compound  case  theory  remark  result
C dangling-bond centre (C adatom over second-layer C, three Si neighbours) near the SiO$_2$ interface of polar-face 4H-SiC  0.5 Å into the amorphous SiO2 from interface 1, the Si face, (0001), of 4H-SiC against SiO2, total charge +1, reaction: among the atoms of C-H + H on an anion, a step that breaks C-H and C-H and forms C-C, Si-C and H-H  HISS + transition-state theory with a kT/h prefactor  one path at one site in one model; a more direct path may be much lower; more than one step, with one saddle converged; the same calculation in HSE06 missed its lab check  common logarithm of the forward rate coefficient in s⁻¹, with zero-point correction, at 125 °C -25.2; common logarithm of the forward rate coefficient in s⁻¹, with zero-point correction, at 400 °C -9.4
SiO$_2$ on fully strained Si$_{0.75}$Ge$_{0.25}$(110) (a$_∥$ = a_Si)  Si dangling bond (backed by three Si, a centre of the Pb family) near the interface, 0.7 Å into the Si0.75Ge0.25 from interface 2, total charge -1, reaction: Si-H → H in one of that atom's back bonds  HSE06 + transition-state theory with a kT/h prefactor  one path at one site in one model; a carrier stays in the bands, so the reacting atoms have another charge; this method missed its lab check  common logarithm of the forward rate coefficient in s⁻¹, with zero-point correction, at 125 °C -12.0; common logarithm of the forward rate coefficient in s⁻¹, with zero-point correction, at 400 °C -1.6
O vacancy near the o-HfO$_2$(100)/a-SiO$_2$ interface  1.9 Å into the amorphous SiO2 from interface 1, total charge 0, reaction: Si-Si + H2 → Si-H + H-Si  r²SCAN + transition-state theory with a kT/h prefactor  one path at one site in one model; may include a change elsewhere in the stack; not checked against measurements  common logarithm of the forward rate coefficient in s⁻¹, with zero-point correction, at 125 °C -17.4; common logarithm of the forward rate coefficient in s⁻¹, with zero-point correction, at 400 °C -4.8
O vacancy near the interface of a SiO$_2$ layer on the polar faces of GaN  6.1 Å into the amorphous SiO2 from interface 1, the Ga face, (0001), of GaN against SiO2, total charge 0, reaction: Si-Si + HF → Si-F + H-Si  r²SCAN + transition-state theory with a kT/h prefactor  one path at one site in one model; may include a change elsewhere in the stack; not checked against measurements  common logarithm of the forward rate coefficient in s⁻¹, with zero-point correction, at 125 °C 1.1; common logarithm of the forward rate coefficient in s⁻¹, with zero-point correction, at 400 °C 6.2; log10 of the ZPE-corrected reverse rate constant in s⁻¹ at 125 °C -36.3; log10 of the ZPE-corrected reverse rate constant in s⁻¹ at 400 °C -16.0
O vacancy near the interface of amorphous Al$_2$O$_3$ on monolayer WSe$_2$  3.2 Å into the amorphous Al2O3 from interface 1, total charge +1, reaction: H in the O vacancy → the vacancy + H on a nearby anion  HISS + transition-state theory with a kT/h prefactor  one path at one site in one model; an end point may not be fully relaxed; may include a change elsewhere in the stack; a higher saddle may be missing; not checked against measurements  common logarithm of the forward rate coefficient in s⁻¹, with zero-point correction, at 125 °C -27.0; common logarithm of the forward rate coefficient in s⁻¹, with zero-point correction, at 400 °C -10.4
a Si dangling bond (backed by three O) near the interface of SiO2 on Si(001) (model 4)  3.3 Å into the amorphous SiO2 from interface 1, total charge +1, reaction: Si-H + H on an anion → bare Si + H2  r²SCAN + transition-state theory with a kT/h prefactor  one path at one site in one model; the same calculation in HSE06 missed its lab check  common logarithm of the forward rate coefficient in s⁻¹, with zero-point correction, at 125 °C 3.5; common logarithm of the forward rate coefficient in s⁻¹, with zero-point correction, at 400 °C 7.6
a Ge dangling bond (backed by two Ge and one O) near the interface of GeO2 on Ge(001)  0.9 Å into the Ge from interface 1, total charge -1, reaction: Ge-H → H in one of that atom's back bonds  HSE06 + transition-state theory with a kT/h prefactor  one path at one site in one model; a carrier stays in the bands, so the reacting atoms have another charge; not checked against measurements  common logarithm of the forward rate coefficient in s⁻¹, with zero-point correction, at 125 °C -4.4; common logarithm of the forward rate coefficient in s⁻¹, with zero-point correction, at 400 °C 2.9; log10 of the ZPE-corrected reverse rate constant in s⁻¹ at 125 °C 5.4; log10 of the ZPE-corrected reverse rate constant in s⁻¹ at 400 °C 8.7
near-interface Ga dangling bond backed by three N, Al$_2$SiO$_5$ on GaN(0001)  0.9 Å into the GaN from interface 1, the Ga face, (0001), of GaN against Al2SiO5, total charge 0, reaction: among the atoms of Ga• + H2, a step that breaks H-H and forms Ga-H  RPBE + transition-state theory with a kT/h prefactor  one path at one site in one model; a more direct path may be much lower; not checked against measurements  common logarithm of the forward rate coefficient in s⁻¹, with zero-point correction, at 125 °C 6.5; common logarithm of the forward rate coefficient in s⁻¹, with zero-point correction, at 400 °C 9.3